Simulation summary

Formula & Space group & System & Theory & Remark & A_iso(⁴³Ca) [MHz] & Anisotropic ⁴³Ca hyperfine constant b (A∥ = a + 2b) [MHz] \\
\hline
alpha-Al2O3 & R-3c & C on O's site next to Ca on Al's site, charge 0, spin 1/2, about C1 symmetry, nucleus: Ca with 5 O at 2.10 to 2.48 Å and 1 C at 2.31 Å, part of the defect, 2.31 Å from the atom with the most spin & HSE06 & this charge is never the stable one; the isotropic part lacks core polarization & 2.75 & -0.87 \\